Calculated properties

reaction Ru(EtCp)2* → Ru(EtCp)* + (EtCp)* on Ru(0001) precovered with 3.8 CO per nm², 1.59 nm² cell by harmonic transition-state theory on r²SCAN+rVV10//rev-vdW-DF2 (remark: the same calculation in rev-vdW-DF2 missed its lab check on clean surfaces' barriers; any barrier to entering the layer is left out; the saddle is mainly another motion than the bond's breaking; may be too fast, as any rise to the separated fragments isn't counted) => log10 of the reactive sticking probability at 300 °C, assuming no blocking by the layer 0.0
elementary step HCOOH* → CHOH* + O* on N(CH3)2-covered Mo(110) with 4.5 preadsorbed N(CH3)2 per nm², 1.12 nm² cell by harmonic transition-state theory on r²SCAN+rVV10//rev-vdW-DF2 (remark: the same calculation in rev-vdW-DF2 missed its lab check on clean surfaces' barriers; the layer rearranges into a higher form than its reference, and a lower one may exist; any barrier to entering the layer is left out) => log10 of the reactive sticking probability at 300 °C, assuming no blocking by the layer 0.0